{"compound": "4H-SiC", "system": "Er(Si), 4H polytype, quasi-cubic (k) Si site, charge -1, no free-carrier scattering, 1e20 defects/cm³, averaged over directions", "method": "HSE06 (partly with r2SCAN force constants) + T-matrix and Boltzmann transport", "remark": "the same calculation in r2SCAN missed its lab check on dopants that give free carriers; the defect's scattering is probably a little low; from a small supercell, whose images affect the defect strongly", "lattice thermal conductivity reduction at room temperature [%]": 71, "additional thermal resistivity at room temperature [m K/kW]": 5.2}